First-principles data

aluminum nitride (AlN) [P63mc], ordered alloy formed by replacing 1 out of every 4 Al atoms with Y, wurtzite phase, neutral Al3YN4 cell with P3m1 symmetry, Y ordered in complete (0001) layers, under uniaxial tensile stress along [0001] | RPBE | true tensile stress at 1% strain 2.42 GPa | true tensile stress at 2.5% strain 6.18 GPa | true tensile stress at 5% strain 12.5 GPa | true tensile stress at 7.5% strain 18.2 GPa | true tensile stress at 10% strain 22.9 GPa | true tensile stress at 12.5% strain 25.8 GPa